Computed values

When interstitial H near the interface of amorphous Al2O3 on β-Ga2O3(-201) (4.0 Å into the β-Ga2O3 from interface 2, bonded to 1 O at charge +1, bonded to 2 Ga at charge -1) is calculated with hybrid DFT (HSE06) (remark: one site in one model; shallow levels aren't counted), the stable charge across the gap of β-Ga2O3 is 1 e.